## hexagonal CuRh in P-6m2, -1% biaxial strain in the (0001) plane
PBEsol results
strain along the (0001) plane normal: 0.756 %

## trigonal MoTe4W in P-3m1, +0.8% biaxial strain in the (0001) plane
rev-vdW-DF2 results
strain along the (0001) plane normal: -0.407 %